Crystal & Case & Method & Remark & Domain wall energy (negative if stripe domains are favored) [meV/Å] & Ratio of the peak polar displacement between domain walls to that of the monodomain layer \\
\hline
uncharged 180° domain wall in an NbOI2-type monolayer of NbOBr2 & at +4% strain along the metal-oxygen chain axis with the other axis held, started between two pairs of chains, two walls per 2 cells & r2SCAN+rVV10 & not checked against measurements; the wall may be at a saddle, and functionals differ widely & 0.75 & 1 \\
uncharged 180° domain wall in a CuInP2S6-type monolayer of CuInP2S6 & at -2% biaxial strain, started between two rows of mobile ions, two walls per 2 cells & GGA-PBEsol & not checked against measurements; the wall may be at a saddle, and functionals differ widely & -0.89 & 1 \\